Within phonons at Γ and the response to a field (r2SCAN+rVV10), Lu₄C₃ (I4̄3d) (temperature: 600, bands: hse06, carriers: electrons, doping: 19) is found to have a static permittivity, as AMSET was given it of 60.6 and a polar phonon's effective energy of 41 meV.
ordered Cd₀.₅Zn₀.₅Sb₂ (F222) (temperature: 600, bands: hse06, carriers: electrons, doping: 19) was studied in phonons at Γ and the response to a field (r2SCAN+rVV10), where its static permittivity, as AMSET was given it equals 31.0 and its polar phonon's effective energy equals 11 meV.
Within phonons at Γ and the response to a field (r2SCAN), CdZnGe2O6 (R3) (temperature: 300, bands: hse06, carriers: electrons, doping: 19) is found to have a static permittivity, as AMSET was given it of 20.5 and a polar phonon's effective energy of 66 meV.
ordered Mg₀.₂₅Hg₀.₅Zn₀.₂₅Te (I4̄2m) (temperature: 600, bands: hse06, carriers: holes, doping: 19) was studied in phonons at Γ and the response to a field (r2SCAN+rVV10), where its static permittivity, as AMSET was given it equals 14.6 and its polar phonon's effective energy equals 12 meV.